First-principles data

formula; space group; system; functional; theoretical E_gap [eV]
Zr2TiRh; P4/mmm; -; DFT-HSE06; 0.00
Mn2GaB6; R-3m; cell parameters taken from Al2GaB6; DFT-HSE06; 0.00
NiNbVO6; P1; -; DFT-HSE06; 3.59
OsNO2F6; Cmmm; at 6 GPa; HSE06+D3(BJ); 3.39